{"compound": "MgAs2O4", "space_group": "P21/c, no. 14", "method": "DFT (r2SCAN)", "CBM effective mass [mₑ]": 1.21}
{"compound": "antimony tribromide", "space_group": "R3, no. 146", "method": "r2SCAN+D3", "CBM effective mass [mₑ]": 1.07}
{"compound": "BiGeAsO6", "space_group": "R3, no. 146", "method": "DFT (r2SCAN)", "CBM effective mass [mₑ]": 0.43}
{"compound": "LaHg2I3", "space_group": "Cmcm, no. 63", "method": "r2SCAN+rVV10", "CBM effective mass [mₑ]": 2.55}
{"compound": "Hf2N2IBr", "space_group": "Pmm2", "method": "DFT (r2SCAN)", "CBM effective mass [mₑ]": 0.48}
{"compound": "t-zirconium dioxide", "method": "DFT (r2SCAN)", "CBM effective mass [mₑ]": 0.89}
{"compound": "CdInAlTe4", "space_group": "I-4, no. 82", "method": "r2SCAN+rVV10", "CBM effective mass [mₑ]": 0.51}
{"compound": "InGeTe3", "space_group": "R-3, no. 148", "method": "r2SCAN+rVV10", "CBM effective mass [mₑ]": 0.21}
{"compound": "CuGaSi2As4", "space_group": "I-42m, no. 121", "method": "DFT (r2SCAN)", "CBM effective mass [mₑ]": 0.18}
{"compound": "KFeSe2", "space_group": "I-4m2, no. 119", "method": "DFT (r2SCAN)", "CBM effective mass [mₑ]": 2.08}
{"compound": "KMo2SbO8", "space_group": "P-1, no. 2", "method": "DFT (r2SCAN)", "CBM effective mass [mₑ]": 6.21}
{"compound": "BeGa2O4", "space_group": "I-42d, no. 122", "method": "DFT (r2SCAN)", "CBM effective mass [mₑ]": 0.34}
{"compound": "Hg3In2Se6", "space_group": "R3", "method": "r2SCAN+rVV10", "CBM effective mass [mₑ]": 0.09}
{"compound": "HgZn3Se4", "space_group": "I-42m, no. 121", "method": "DFT (r2SCAN)", "CBM effective mass [mₑ]": 0.10}
{"compound": "LiHf2N3", "space_group": "Immm", "method": "DFT-PBE", "CBM effective mass [mₑ]": 0.35}
{"compound": "ZnGeSbP", "space_group": "Pna21, no. 33", "method": "r2SCAN+rVV10", "CBM effective mass [mₑ]": 0.37}
{"compound": "tetragonal zirconium oxysulfide", "space_group": "P4/nmm, no. 129", "method": "DFT (r2SCAN)", "CBM effective mass [mₑ]": 0.43}
{"compound": "CdZnSi2As4", "space_group": "P2221, no. 17", "method": "DFT (r2SCAN)", "CBM effective mass [mₑ]": 0.10}
{"compound": "LiGe2As3", "space_group": "Cc, no. 9", "method": "r2SCAN+D4", "CBM effective mass [mₑ]": 0.23}
{"compound": "KAgO2", "space_group": "Cmcm, no. 63", "method": "DFT (r2SCAN)", "CBM effective mass [mₑ]": 1.40}
{"compound": "CaGaAlO4", "space_group": "Imma", "method": "DFT (r2SCAN)", "CBM effective mass [mₑ]": 0.36}
{"compound": "cubic perovskite strontium stannate", "method": "DFT (r2SCAN)", "CBM effective mass [mₑ]": 0.23}
{"compound": "lead hexaselenohypodiphosphate", "space_group": "R-3, no. 148", "method": "r2SCAN+rVV10", "CBM effective mass [mₑ]": 0.36}
{"compound": "tin(II) bromide iodide", "space_group": "Imma, no. 74", "method": "r2SCAN+rVV10", "CBM effective mass [mₑ]": 0.21}